We ran r2SCAN shifted to the HSE06 gap on FrK<sub>2</sub>Yb(PO<sub>4</sub>)<sub>2</sub> in P-3m1 and found that its long-wavelength refractive index is 1.60, its optical dielectric constant is 2.56, its refractive index at 589 nm is 1.61, its Δn (long-wavelength limit) is 0.001, its double refraction for 589 nm light is 0.000 and its Abbe value is 60. When K<sub>2</sub>AgNbO<sub>4</sub> in I-4 is calculated with r2SCAN shifted to the HSE06 gap, the long-wavelength refractive index is 1.80, the optical dielectric constant is 3.26, the refractive index at 589 nm is 1.84, the Δn (long-wavelength limit) is 0.017, the double refraction for 589 nm light is 0.019 and the Abbe value is 33. When PbYbF<sub>5</sub> in C2/c is calculated with r2SCAN shifted to the HSE06 gap, the long-wavelength refractive index is 1.62, the optical dielectric constant is 2.61, the refractive index at 589 nm is 1.63, the Δn (long-wavelength limit) is 0.016, the double refraction for 589 nm light is 0.017 and the Abbe value is 91. When CsCuPuS<sub>3</sub> in Cmcm is calculated with r2SCAN+rVV10 shifted to the HSE06 gap, the long-wavelength refractive index is 2.60, the optical dielectric constant is 6.77, the refractive index at 589 nm is 3.29, the Δn (long-wavelength limit) is 0.652, the double refraction for 589 nm light is 1.655 and the direct optical absorption onset E<sub>onset</sub> at 1 μm⁻¹ is 1.72 eV. When I-gold(I) bromide is calculated with r2SCAN+rVV10 shifted to the HSE06 gap, the long-wavelength refractive index is 2.36, the optical dielectric constant is 5.58, the refractive index at 589 nm is 2.52, the Δn (long-wavelength limit) is 0.109, the double refraction for 589 nm light is 0.158 and the direct optical absorption onset E<sub>onset</sub> at 1 μm⁻¹ is 2.52 eV. When Sn(SCN)F in Pnma is calculated with r2SCAN+rVV10 shifted to the HSE06 gap, the long-wavelength refractive index is 2.06, the optical dielectric constant is 4.26, the refractive index at 589 nm is 2.16, the Δn (long-wavelength limit) is 0.308, the double refraction for 589 nm light is 0.356 and the Abbe value is 15. We ran r2SCAN+rVV10 shifted to the HSE06 gap on C<sub>10</sub>H<sub>6</sub>Br<sub>2</sub>Cl<sub>4</sub>CuN<sub>2</sub> in C2/c and found that its long-wavelength refractive index is 1.81, its optical dielectric constant is 3.27, its refractive index at 589 nm is 1.86, its Δn (long-wavelength limit) is 0.185, its double refraction for 589 nm light is 0.188 and its Abbe value is 21. We ran r2SCAN+rVV10 shifted to the HSE06 gap on Y<sub>3</sub>AlSe<sub>6</sub> in Cmc2<sub>1</sub> and found that its long-wavelength refractive index is 2.55, its optical dielectric constant is 6.51, its refractive index at 589 nm is 2.73, its Δn (long-wavelength limit) is 0.061, its double refraction for 589 nm light is 0.085 and its direct optical absorption onset E<sub>onset</sub> at 1 μm⁻¹ is 2.82 eV. We ran r2SCAN+rVV10 shifted to the HSE06 gap on Tl<sub>2</sub>BiInCl<sub>6</sub> in R3 and found that its long-wavelength refractive index is 2.15, its optical dielectric constant is 4.64, its refractive index at 589 nm is 2.29, its Δn (long-wavelength limit) is 0.002, its double refraction for 589 nm light is 0.025 and its Abbe value is 10. We ran r2SCAN+rVV10 shifted to the HSE06 gap on KNa<sub>2</sub>Sn<sub>2</sub>Br<sub>7</sub> in Imm2 and found that its long-wavelength refractive index is 2.27, its optical dielectric constant is 5.16, its refractive index at 589 nm is 2.50, its Δn (long-wavelength limit) is 0.266, its double refraction for 589 nm light is 0.298 and its direct optical absorption onset E<sub>onset</sub> at 1 μm⁻¹ is 1.52 eV. We ran r2SCAN+rVV10 shifted to the HSE06 gap on Au<sub>3</sub>Sb<sub>2</sub>F<sub>18</sub> in P2<sub>1</sub>/c and found that its long-wavelength refractive index is 1.69, its optical dielectric constant is 2.86, its refractive index at 589 nm is 1.76, its Δn (long-wavelength limit) is 0.183, its double refraction for 589 nm light is 0.242 and its direct optical absorption onset E<sub>onset</sub> at 1 μm⁻¹ is 2.69 eV. When ordered Rb<sub>0.25</sub>K<sub>0.75</sub>H in Pm-3m is calculated with r2SCAN shifted to the HSE06 gap, the long-wavelength refractive index is 1.59, the optical dielectric constant is 2.52, the refractive index at 589 nm is 1.63, the Abbe value is 18, the direct optical absorption onset E<sub>onset</sub> at 1 μm⁻¹ is 4.15 eV and the calculated onset–gap separation (E<sub>onset</sub> − E<sub>gap</sub>) is 0.00 eV.